## amorphous InGaZnO<sub>4</sub> (a-InGaZnO<sub>4</sub>), Ga atom (bonded to 5 O; to 4 O without the defect; 3.57 Å from the defect) at interstitial H (charge -1; as H on metal; nearest metals Zn at 1.7 Å, Ga at 1.7 Å, Ga at 3.1 Å, In at 3.4 Å and In at 3.4 Å)
HSE06 on r2SCAN geometries results
remark: such values missed their lab check; a learned potential made the glass; usually not the lowest form at this charge; includes a lasting rearrangement of the glass
⁷¹Ga NMR quadrupolar coupling parameter C_Q: -15.6 MHz